Formula; Space group; Case; Theory; Remark; Result
CsCdI₂Br; Pmmm; -1.2% uniaxial deformation along [010]; PBEsol; -; mean clamped-ion dielectric constant 4.586
Ni₂AuAg; Pmm2; -; PBE; -; net magnetic moment μ 0.18 μB/atom
α-quartz SiO2; P3121; -2% biaxial strain in the (0001) plane; non-SCC DFTB (tight binding); -; "energy difference ΔE with respect to the unstrained lattice 2.463 meV per atom; direction-averaged in-plane stress σ_ip (positive for tension) -1.671 GPa"
Hf3SnO8; P-4m2; -; PET-OMAD-S (machine-learned potential); -; volume per atom 11.1 Å³ per atom
indium(III) iodide; -; 2D slab; PBEsol; -; ΔE_f -0.72 eV per atom
CoNiSi₂; Pmn2₁; +2% biaxial strain parallel to (001); PBEsol; doubtful; distance from Co to its farthest first-shell neighbor 2.734 Å
sodium gallium hydride; P4₂/nmc; -; PBEsol; without LO-TO splitting; highest Γ-point phonon frequency 1846 cm^-1
Hf2ZrNbO8; Pmm2; +1.5% biaxial strain in the (001) plane, other dimensions held; PBE; -; "mean nearest-neighbour (NN) spacing 2.074 Å; distance from niobium to the closest atom in its first coordination shell 2.057 Å; distance from Nb to its farthest first-shell neighbor 2.060 Å"
Sr₂ScNbO₆; I4/m; -1.5% uniaxial deformation along [100]; r²SCAN; -; volume per atom 13.1 Å³ per atom
VPtSSe₃; P3m1; -4.5% biaxial strain parallel to (0001); PBE+D3(BJ); -; net magnetic moment μ 0.17 μB/atom
TaW₄; C2/m; +1.2% biaxial strain parallel to (001); PET-OMat-S (machine-learned potential); -; volume per atom 16.7 Å³ per atom
copper chromium disulfide; R3m; under biaxial strain of +2% in the (0001) plane, other dimensions fixed; LDA; -; net magnetic moment μ 0.75 μB/atom